Calculated properties

formula; symmetry; case; method; remark; work function [eV]
Au3AgCu2(101) surface; P4/mmm; 10.9-Å-thick slab; HSE06; -; 4.57
Ag2H2F5(010) surface; Immm; 7.2-Å-thick slab; r2SCAN+SOC; -; 7.21
PtBi2(010) surface; Pnnm; 10.2-Å-thick slab; HISS+SOC; -; 4.47
ordered Ag2Te0.5Se2.5(110) surface; I4/m; 12.3-Å-thick slab; r2SCAN; -; 4.96
Mn2Ga5; P4/mbm; (100) surface, 8.7 Å film; BEEF-vdW; -; 4.31
Ti2TaBi; -; (110)-oriented film, thickness ~12 Å, As replacing the outermost Bi atoms; HSE12s; -; 4.13
BaAu6Ge; R-3m; (11-20) surface, 10.2 Å film; WC; -; 4.32
TaNi4P2(001) surface; P42/mnm; 3.5-Å-thick slab; r2SCAN+rVV10; -; 4.83
Nb3W4Mo(110) surface; P4mm; 4.5-Å-thick slab; PBEsol; -; 4.56
Y3Sc2; R-3m; (11-20) surface, 6.8 Å film; WC; -; 2.29
Ta6CrRu(100) surface; I4/mmm; 4.5-Å-thick slab; r2SCAN; -; 4.57
Ba3AuAg3; -; (100) film, about 11 Å thick (on the ordered crystal's own axes), with Cu for the outermost Ag; HSE06; -; 2.44
TiPt2Al; -; (110)-oriented film, thickness ~8 Å, In replacing the outermost Al atoms; HSE06; doubtful; 4.42
HfSeTe; Pm; 2D sheet, 1L; LDA; doubtful; 5.19
Ag2GeSbS4(010) surface; Pmn21; 12.0-Å-thick slab; HISS; doubtful; 4.75
Ta2Mo5(0001) surface; R-3m; 12.8-Å-thick slab; r2SCAN+SOC; -; 3.87
BaYPt2(110) surface; P4/mmm; 7.5-Å-thick slab; PBEsol; -; 2.73
Y2ZnAl(110) surface; Fm-3m; 7.5-Å-thick slab; HISS; -; 3.79
SrMg2Y(110) surface; P4/mmm; 8.4-Å-thick slab; LDA; -; 3.22
MoPt3; I4/mmm; (100) surface, 3.9 Å film; PBEsol; -; 5.59
LaTi2Ga4; -; (100) film, about 14 Å thick (on the ordered crystal's own axes), with Al for the outermost Ga; PBEsol; -; 4.26
LaAg2Zn2(100) surface; I4/mmm; 6.4-Å-thick slab; r2SCAN+SOC; -; 3.44
V3Au2(110) surface; I4/mmm; 4.3-Å-thick slab; HSE06; -; 4.41
BaCu2GaS4; I-42m; (100) surface, 6.3 Å film; r2SCAN+D3(BJ)-ATM+SOC; -; 5.30
Pd3AuZn4; P4/mmm; (110) surface, 4.1 Å film; HSE06; doubtful; 4.48
Nb5Al(010) surface; Cmmm; 20.4-Å-thick slab; PBEsol; -; 4.84
Nb2Co; -; (101)-oriented film, thickness ≈ 10 Å; LDA; -; 4.37
Hf2TaSe6; R-3; 2D sheet, 1L; v2-sregTM; -; 5.01
SrAu4ZnIn(100) surface; I-4m2; 7.1-Å-thick slab; PBEsol; -; 4.36
Cu8In(100) surface; I4/mmm; 15.5-Å-thick slab; HSE03; -; 4.20
NiPtBi2; P-3m1; (11-20) surface, 8.5 Å film; HSE06; -; 4.40
NbRu3; I4/mmm; (100) surface, 7.7 Å film; HSE06; -; 4.30